First-principles data

* AlIrTiZn (space group #216), uniaxially strained by -3% along [111], zero transverse strain: r2SCAN average distance from each atom to its closest neighbor 2.560 Å, minimum first-shell distance around Al 2.554 Å, first-shell Al bond distance (max.) 2.647 Å
* Al3As2InN2 (space group #8): r2SCAN theoretical density 4.480 g/cm^3, average distance from each atom to its closest neighbor 2.056 Å, a 12.22 Å, lattice parameter b 3.606 Å, length of lattice vector c 6.378 Å, conventional-cell β 99.65 deg
* MgS6Sr5 (space group #12), uniaxially strained by +2.4% along [010], zero transverse strain: DD-r2SCANH theoretical min. direct gap 4.842 eV
* YCuAg (space group Cmcm): PBEsol vL (polycrystal) 4.263 km s⁻¹, transverse acoustic velocity vT in polycrystalline form 2.132 km s⁻¹, ΘD (elastic) 266.7 K